Relaxed structures from a DFT study of P on In's site near the interface of Al2O3 on In-terminated InP(001)

They can include metastable forms and reference structures, such as a clean host or a free molecule. Learned potentials proposed many of the starting structures, and made any amorphous part.

A periodic cell (Al116H4In111O196P97), relaxed in HSE06:
524
Lattice="11.8136 11.8136 0 -11.8136 11.8136 0 0.3338 0.4991 31.6408" pbc="T T T"
In -5.405 5.594 0.049
O -4.246 10.594 0.018
O 7.578 10.6 0.014
In -11.402 11.944 0.018
In 0.42 11.92 0.046
In -5.391 17.446 0.042
In -0.189 6.2 0.196
In -2.835 14.855 0.214
In -0.244 18.026 0.194
In -2.798 3.065 0.277
In 2.715 3.252 0.259
In 2.709 15.057 0.254
In -5.816 11.869 0.361
In 6.009 11.873 0.372
In -2.966 9.118 0.654
In 8.845 9.14 0.699
In -8.922 9.106 0.899
In 2.911 9.127 0.957
P 4.488 4.688 1.573
P 4.481 16.483 1.581
P -4.515 7.412 1.729
P -1.296 10.693 1.745
P -4.429 13.535 1.693
P 7.398 13.539 1.709
P -1.527 16.436 1.732
P 1.48 1.654 1.811
P -1.489 4.642 1.766
P 7.3 7.426 1.752
P 10.534 10.707 1.757
P 1.478 13.47 1.817
P 1.384 19.226 1.83
P 1.402 7.417 1.852
P -7.314 10.627 1.991
P 4.519 10.657 2.028
In 0.001 3.148 3.227
In 3.072 6.064 3.232
In -0.023 9.098 3.243
In -2.879 12.051 3.174
In 8.948 12.055 3.192
In -5.935 15.032 3.156
In -0.017 14.97 3.206
In 5.883 15.03 3.17
In 3.059 17.88 3.221
In -0.015 20.913 3.247
In -2.984 6.08 3.258
In -5.864 8.966 3.287
In 5.959 8.977 3.309
In -2.985 17.886 3.255
In -8.883 12.096 3.37
In 2.93 12.117 3.386
P -4.454 4.62 4.741
P 1.535 4.61 4.69
P -1.477 7.579 4.705
P -4.362 10.535 4.661
P 7.466 10.541 4.677
P -1.491 13.54 4.733
P -7.322 13.553 4.737
P -4.456 16.428 4.734
P 1.521 16.426 4.677
P -1.474 19.388 4.699
P -1.479 1.723 4.753
P -7.399 7.584 4.768
P 4.425 7.585 4.774
P -10.323 10.524 4.772
P 1.483 10.534 4.762
P 4.493 13.564 4.753
In 0.004 0.219 6.204
In -2.954 3.177 6.226
In 2.985 3.174 6.22
In -5.893 6.118 6.222
In 0.047 6.115 6.153
In 5.93 6.114 6.222
In -2.922 9.08 6.187
In 2.964 9.087 6.235
In 8.9 9.072 6.192
In -5.848 12.014 6.162
In -0.004 12.048 6.188
In 5.971 12.018 6.164
In -2.957 14.99 6.219
In 2.977 15.002 6.216
In 0.046 17.929 6.153
In -8.851 9.078 6.258
P 1.5 1.693 7.681
P -1.444 4.665 7.665
P 4.448 4.653 7.701
P -4.411 7.621 7.675
P 1.484 7.599 7.68
P 7.408 7.616 7.677
P 10.353 10.548 7.69
P -7.342 10.575 7.683
P -1.467 10.567 7.674
P 4.47 10.575 7.667
P -4.415 13.5 7.694
P 1.491 13.519 7.672
P 7.402 13.495 7.699
P -1.451 16.484 7.661
P 4.44 16.471 7.706
P 1.476 19.395 7.703
In 0.025 3.181 9.149
In -2.914 6.155 9.138
In 0.009 9.092 9.141
In 2.984 12.053 9.138
In 0.021 15.01 9.144
In 2.971 6.136 9.154
In -5.875 9.098 9.167
In 5.93 9.095 9.15
In -8.829 12.048 9.165
In -2.923 12.042 9.167
In 8.891 12.03 9.171
In -5.881 14.998 9.168
In 5.933 14.998 9.162
In 2.965 17.933 9.183
In -2.917 17.963 9.151
In -0.008 20.877 9.173
P -4.386 4.676 10.619
P 1.479 4.686 10.63
P -1.451 7.624 10.639
P 4.462 7.604 10.625
P 1.475 10.594 10.606
P 7.406 10.555 10.647
P -1.445 13.54 10.634
P 4.442 13.535 10.636
P 10.372 13.514 10.638
P -4.402 16.503 10.634
P 4.467 19.407 10.633
P 1.482 22.368 10.616
P -4.396 10.575 10.653
P -7.369 13.549 10.653
P 1.472 16.474 10.671
P -1.483 19.421 10.694
In 2.929 9.071 12.031
In -2.885 3.23 12.096
In 2.964 3.241 12.108
In 0.009 6.146 12.132
In 5.945 6.158 12.14
In -2.908 9.104 12.125
In 11.83 12.016 12.121
In -5.858 12.088 12.107
In 0.032 12.075 12.122
In 5.972 12.097 12.088
In -2.915 15.033 12.096
In 2.961 14.993 12.127
In 5.975 17.968 12.123
In 2.945 20.867 12.06
In 8.823 9.071 12.173
In 0.004 17.946 12.174
P 4.422 10.57 13.437
P 1.486 1.738 13.54
P -7.375 10.541 13.467
P -1.424 4.659 13.638
P 4.427 4.734 13.612
P -4.336 7.603 13.62
P 1.462 7.678 13.586
P 10.319 10.549 13.615
P -1.463 10.628 13.604
P -4.397 13.61 13.582
P 7.453 13.586 13.561
P 4.469 16.472 13.569
P 1.498 19.442 13.629
P 7.358 7.613 13.732
P 1.49 13.539 13.658
P -1.473 16.46 13.666
In -8.801 12.058 14.904
In -5.852 9.167 14.951
In 5.833 9.246 15.042
In 3.085 12.039 14.979
In 2.994 17.924 15.046
In 0.089 3.196 15.12
In 2.884 6.184 15.078
In -0.071 9.084 15.09
In -2.949 12.119 15.065
In 8.911 12.124 15.067
In -5.941 15.026 15.067
In 5.957 15.029 15.053
In -0.064 20.848 15.108
In -2.821 6.17 15.165
In 0.006 15.01 15.18
In -2.945 17.897 15.195
P -7.194 13.283 16.441
P 4.599 19.391 16.435
P 1.379 22.563 16.371
P 1.558 10.604 16.546
P -4.599 10.792 16.463
P 7.265 10.772 16.461
P 4.684 13.313 16.458
P 1.577 4.673 16.574
P 4.206 7.893 16.624
P 10.396 13.509 16.645
P 7.446 16.445 16.596
P 1.561 16.491 16.6
P -1.316 7.594 16.708
P -1.446 13.471 16.67
P -4.549 16.488 16.674
P -1.338 19.244 16.715
In 2.944 20.926 17.412
In 8.788 9.086 17.495
In -3.055 9.155 17.523
In -8.777 14.757 17.648
In 3.049 14.728 17.666
P 2.724 9.175 17.759
In -5.501 6.431 17.974
In 6.077 6.575 17.992
In 8.743 14.787 18.132
In 0.298 0.47 18.169
In -0.587 5.076 18.168
In 0.257 12.263 18.224
In -3.073 14.851 18.158
O 1.629 8.218 18.277
O 1.489 19.738 18.347
In 6.077 12.127 18.442
In -5.793 12.168 18.44
In 0.458 17.964 18.45
O -4.542 8.105 18.613
O 7.227 8.146 18.583
O 1.511 2.022 18.805
O 1.524 13.794 18.807
O 3.37 9.951 18.893
O -4.06 13.219 19.132
O 7.754 13.127 19.158
O -7.378 15.092 19.161
O 4.408 15.112 19.186
H -2.232 15.902 19.244
O -9.131 10.113 19.283
O 8.716 10.167 19.32
O -3.256 10.222 19.396
H -2.73 3.815 19.591
O 3.536 6.025 19.614
O -7.504 12.471 19.747
O 4.317 12.472 19.722
O 3.394 17.8 19.709
Al 1.328 20.787 19.73
Al 0.799 8.238 19.833
O -6.217 10.223 19.823
Al -4.726 9.278 19.935
O 5.833 10.34 19.945
O 0.717 16.378 19.899
O 0.734 4.55 19.954
Al 4.661 4.777 19.987
O -0.657 9.181 19.988
Al 7.244 9.285 19.952
Al 4.589 16.612 20.026
O -5.672 17.593 19.96
O 6.06 17.622 19.985
O -0.362 21.136 20.022
O -0.277 11.652 20.124
O 11.539 11.772 20.09
Al 1.135 2.88 20.289
Al -1.8 10.636 20.349
Al 10.131 10.623 20.327
Al -7.86 10.825 20.309
Al 4.156 10.823 20.304
Al 1.139 14.706 20.257
O -0.112 18.719 20.61
Al -7.442 14.008 20.746
O -0.043 7.01 20.803
Al 4.363 14.006 20.753
O 2.234 8.297 20.913
Al -3.861 13.199 20.947
O -0.431 2.447 21.008
Al 7.951 13.204 20.957
O -0.407 14.226 20.968
Al 3.16 6.81 21.079
O -5.572 13.946 21.127
O 6.231 13.968 21.139
O 2.247 20.117 21.096
Al 3.087 18.612 21.179
O 2.622 2.903 21.259
O 9.512 12.228 21.328
O -2.295 12.256 21.314
O 2.598 14.729 21.271
Al 0.496 5.471 21.386
O -4.695 8.227 21.421
O 7.211 8.186 21.39
Al 0.45 17.283 21.376
Al 6.245 6.679 21.518
Al -0.851 20.117 21.495
Al -5.638 6.694 21.555
Al -1.008 8.381 21.635
O -7.03 15.809 21.582
O 4.752 15.813 21.617
O -2.251 21.323 21.608
O -3.286 14.846 21.669
O -2.349 9.645 21.757
O 3.151 10.602 21.821
Al -0.459 12.573 21.792
Al 11.346 12.595 21.778
O 8.511 14.838 21.758
O -8.683 10.647 21.959
Al -1.569 3.254 22.138
O 2.177 5.66 22.078
O 4.584 6.951 22.108
O -4.514 11.911 22.127
Al -1.557 15.03 22.1
Al -5.12 15.449 22.115
Al 6.684 15.46 22.133
O 2.094 17.448 22.136
O 7.303 11.957 22.174
O 4.535 18.754 22.189
O -7.545 12.933 22.34
O 4.267 12.877 22.322
O -0.897 4.905 22.36
O -0.884 16.658 22.371
Al 2.125 9.234 22.46
O -10.607 12.734 22.534
O 1.223 12.679 22.532
O -4.866 17.219 22.543
Al 3.086 4.076 22.585
O 0.315 9.083 22.641
Al 3.073 15.907 22.625
O 6.932 17.234 22.552
Al 2.119 21.075 22.594
O -2.068 7.391 22.683
O -1.948 19.165 22.652
Al -3.331 20.356 22.707
O 0.312 20.849 22.686
Al -3.476 8.588 22.777
Al -5.867 12.847 22.792
Al 5.938 12.876 22.812
Al -2.885 11.437 23.008
Al 8.925 11.519 23.027
Al -9.001 12.13 22.991
Al 2.82 12.053 22.985
O -0.991 11.452 23.214
O 10.814 11.474 23.209
O -0.843 14.089 23.421
O -0.861 2.326 23.466
Al -1.553 6.008 23.632
O -5.311 14.451 23.558
O 6.464 14.482 23.586
Al -1.529 17.784 23.628
O 1.587 3.756 23.733
O 2.849 8.105 23.664
O 4.159 4.788 23.833
O 1.618 15.529 23.8
O 2.821 19.939 23.785
Al 1.001 2.058 23.945
Al 3.809 6.586 23.905
O 8.535 9.959 23.878
Al 1.033 13.833 23.939
O 4.148 16.653 23.875
O -3.387 9.963 23.975
Al -0.012 10.255 23.965
Al 3.797 18.45 24.025
Al -0.086 22.036 23.958
O -4.316 7.675 24.099
O 1.842 10.378 24.107
O -3.001 12.886 24.139
O -4.219 19.495 24.057
Al -4.465 5.949 24.219
O 8.793 12.925 24.184
Al -4.477 17.776 24.21
O 1.741 22.212 24.172
O -2.843 5.145 24.437
O -2.845 16.956 24.43
O -9.063 13.108 24.51
O 2.773 13.057 24.504
O -0.092 6.381 24.559
O -5.679 12.208 24.555
O 6.115 12.248 24.573
O -0.085 18.14 24.592
Al -4.498 13.51 24.778
Al 7.287 13.555 24.81
Al 1.174 5.115 24.857
O 5.235 6.827 24.92
Al 1.185 16.891 24.916
Al 2.421 8.993 25.138
Al -1.546 13.429 25.084
Al 10.266 13.455 25.106
O 5.137 18.69 25.128
Al 2.338 20.88 25.203
Al 8.173 8.942 25.328
O 0.232 1.44 25.416
O 2.619 5.957 25.354
Al -3.743 8.913 25.409
O -0.796 9.571 25.38
O 0.236 13.221 25.395
Al -6.789 16.557 25.386
O -5.022 16.611 25.416
Al 5.006 16.591 25.436
O 6.784 16.631 25.437
O -0.83 21.372 25.403
O 2.615 17.739 25.457
O 6.355 9.584 25.64
O -2.372 7.565 25.776
O -5.522 9.556 25.801
O -2.356 19.368 25.777
Al -3.307 4.106 25.925
Al -0.434 7.79 25.86
Al -3.309 15.905 25.901
Al -0.449 19.569 25.859
O -1.628 3.313 25.975
Al -5.823 11.273 26.042
Al 6.003 11.269 26.028
Al -8.187 13.35 26.035
Al 3.641 13.324 26.035
O -1.618 15.111 25.962
Al 5.408 8.165 26.088
O -7.279 14.935 26.111
O 4.539 14.923 26.122
O -4.024 14.282 26.233
O 1.28 8.353 26.288
O 3.74 8.835 26.264
O -8.179 9.014 26.321
O 7.777 14.304 26.279
O 1.231 20.136 26.327
O 1.021 4.332 26.448
Al -6.536 8.194 26.363
O -2.103 12.255 26.49
O 9.717 12.257 26.494
O 1.02 16.124 26.514
O 4.515 11.91 26.713
O -7.291 11.966 26.712
O 8.634 9.683 26.935
Al -1.514 10.506 26.878
Al 10.296 10.502 26.897
Al 0.707 1.019 27.023
O -3.16 9.676 26.972
Al 0.711 12.833 27.011
Al 2.632 5.153 27.107
O 4.516 5.444 27.056
O 4.546 17.211 27.15
Al -0.418 3.618 27.243
O -0.645 6.555 27.181
O 0.249 11.203 27.222
Al 2.639 16.956 27.184
O -0.646 18.341 27.197
Al -2.406 18.401 27.245
O 0.246 23.015 27.236
Al -2.411 6.608 27.255
O 6.63 7.523 27.298
O 2.345 13.35 27.286
O -9.475 13.366 27.289
Al -0.442 15.423 27.265
O -5.045 7.476 27.355
O -4.949 12.08 27.393
O 6.862 12.079 27.38
O -3.112 16.817 27.439
O -3.079 5.002 27.465
Al -3.424 13.039 27.584
Al 8.396 13.01 27.574
Al 2.639 8.192 27.683
Al 2.585 20.041 27.673
Al 4.816 15.521 27.889
Al -7.017 15.569 27.868
O -0.328 2.03 28.058
O 2.014 6.518 28.065
O -0.342 13.821 28.057
O 2.037 18.348 28.148
O 4.419 19.643 28.195
Al 5.604 6.382 28.292
Al 7.846 8.766 28.317
Al 5.737 18.106 28.279
O 3.056 3.897 28.36
O 4.274 7.759 28.438
Al -3.897 8.749 28.362
O -0.879 9.356 28.374
O 3.069 15.678 28.404
O -0.919 21.197 28.402
Al 0.374 6.159 28.531
Al 5.323 12.298 28.494
Al -6.484 12.35 28.487
O -6.973 14.02 28.612
O 4.839 13.97 28.608
O 6.295 16.376 28.595
O -5.601 16.471 28.599
Al 0.369 17.96 28.555
O 8.799 14.417 28.747
O -3.158 14.454 28.731
O -2.85 19.194 28.699
O -0.118 4.475 28.811
O -2.786 7.367 28.755
O 2.037 9.598 28.792
Al 0.427 10.416 28.76
O -0.135 16.273 28.837
O 1.995 21.417 28.803
Al 0.384 22.26 28.798
Al 3.018 13.819 28.927
Al -8.794 13.851 28.917
Al -3.891 16.026 28.909
Al 8.006 15.98 28.93
O -5.295 9.673 29.033
O 6.446 9.724 28.96
O -2.747 12.044 29.039
O 9.051 12.02 29.026
O -8.153 12.032 29.274
O 3.65 12.011 29.287
Al -1.328 13.055 29.394
Al 10.407 13.147 29.375
Al -6.53 8.572 29.582
Al 5.268 8.61 29.629
Al -1.568 8.327 29.718
Al -1.642 20.144 29.703
O -0.113 7.135 29.825
O 8.712 9.458 29.838
O -0.193 18.928 29.825
O -3.014 9.483 29.869
Al -8.783 10.572 29.894
Al 3.033 10.558 29.933
Al -4.016 10.997 29.87
Al 7.784 10.997 29.866
O -0.113 11.742 29.863
O -0.161 23.611 29.864
O -5.867 6.967 29.988
O 6.054 7.055 29.985
O -5.459 12.144 29.953
O 6.357 12.154 29.963
O 1.71 2.202 30.129
O 1.698 13.986 30.134
Al 0.512 3.501 30.178
Al 0.506 15.293 30.191
O -3.69 4.741 30.647
O -7.664 9.384 30.598
O -3.717 16.58 30.632
O -0.967 2.527 30.741
O 4.193 9.447 30.685
O -0.974 14.296 30.728
H -7.575 14.811 30.869
H 4.238 14.785 30.88
O 1.251 4.726 31.225
O 1.244 16.523 31.228
O -9.736 10.87 31.331
O 2.077 10.851 31.368
O -1.318 8.281 31.501
O -1.359 20.127 31.482
